Task: estimate the PBEsol result for the barium chloride BaCl₂ (Pnma) (in the BaBr₂ lattice).
Answer: electron effective mass m* 0.39 m_0